{"compound": "Hf2TiSiO8", "space_group": "P2/m", "system": "P = 6 GPa", "method": "MS-B86bl", "remark": "doubtful", "electron band mass [m0]": 1.28}
{"compound": "CdGeTeO6", "space_group": "P312", "method": "DFT-LDA", "formation energy [eV/atom]": -1.64}
{"compound": "Ag2Au5", "space_group": "R-3m", "method": "GGA-PBEsol", "V/N [Å³ per atom]": 16.9}
{"compound": "ordered PdTe0.5Se0.5S", "space_group": "P1", "system": "-0.5% biaxial strain parallel to (001)", "method": "GGA-PBEsol", "energy relative to the unstrained structure [meV/atom]": 0.507, "average in-plane normal stress (+ tensile, − compressive) [GPa]": -0.741}
{"compound": "HfWCSi", "space_group": "R3m", "method": "r2SCAN meta-GGA", "a [Å]": 3.244, "c-axis lattice parameter [Å]": 18.74, "density [g cm⁻³]": 11.74, "average nearest-neighbor distance ⟨d_NN⟩ [Å]": 2.290, "min. Hf–1NN distance [Å]": 2.246, "distance from hafnium to the furthest atom in its first coordination sphere [Å]": 2.246}
{"compound": "In3AuAl3Ge2", "space_group": "P-62m", "system": "+1.2% biaxial strain parallel to (10-10)", "method": "MACE-MPA-0 (machine-learned potential)", "V/N [Å³ per atom]": 21.1}
{"compound": "Hf2SnV2Se10", "space_group": "P-3m1", "method": "HSEsol", "calculated electronic band gap [eV]": 0.00}
{"compound": "CoAl6", "space_group": "R-3m", "method": "PET-OMat-S (machine-learned potential)", "bulk modulus [GPa]": 91}